Computed values

1. decomposition of surface-bound N2O to surface-bound NO and N on Rh(111) with 9.9 coadsorbed O atoms per nm², 1.01 nm² cell: harmonic transition-state theory on optB88-vdW//rev-vdW-DF2 (remark: the same calculation in rev-vdW-DF2 missed its lab check on clean surfaces' barriers; the barrier may be far too high, as the path may not begin at the reactant's lowest pose; the layer rearranges into a higher form than its reference, and a lower one may exist; the search may have missed a lower arrangement of the layer; the saddle is mainly another motion than the bond's breaking) log10 of the forward rate constant in s⁻¹ (200 °C) -4.9, log10 of the forward rate constant in s⁻¹ (300 °C) -2.2, log10 of the forward rate constant in s⁻¹ (400 °C) -0.3, log10 of the reaction probability per collision from the gas (300 °C, if the layer doesn't block it) -14.0
2. elementary step O2* → 2O* on Ru(0001) with a Cl precoverage of 5.9 × 10¹⁴ atoms/cm², 1.02 nm² cell: harmonic transition-state theory on RPBE//rev-vdW-DF2 log10 of the forward rate constant in s⁻¹ (200 °C) 12.6, log10 of the forward rate constant in s⁻¹ (300 °C) 12.7, log10 of the forward rate constant in s⁻¹ (400 °C) 12.8, log10 of the backward rate constant in s⁻¹ (300 °C, per site at unit coverages) -14.8
3. dissociation of adsorbed HCOOH into adsorbed HCO and OH on Ir(111) with 1.9 ethylcyclopentadienyl (EtCp) per nm² already adsorbed, 1.61 nm² cell: harmonic transition-state theory on optB88-vdW//rev-vdW-DF2 (remark: the same calculation in rev-vdW-DF2 missed its lab check on clean surfaces' barriers) log10 of the forward rate constant in s⁻¹ (200 °C) 6.8, log10 of the forward rate constant in s⁻¹ (300 °C) 7.3, log10 of the forward rate constant in s⁻¹ (400 °C) 7.8, log10 of the backward rate constant in s⁻¹ (300 °C, per site at unit coverages) 8.7
4. Mo(N(CH3)2)4* → Mo(CH3NCH2)(N(CH3)2)3* + H* on Al-precovered Mo(321) (5.4 Al/nm²), 1.67 nm² cell: harmonic transition-state theory on rev-vdW-DF2 (remark: this method missed its lab check on clean surfaces' barriers; may be too fast, as any rise to the separated fragments isn't counted) log10 of the forward rate constant in s⁻¹ (200 °C) 12.0, log10 of the forward rate constant in s⁻¹ (300 °C) 12.2, log10 of the forward rate constant in s⁻¹ (400 °C) 12.3, log10 of the reaction probability per collision from the gas (300 °C) 0.0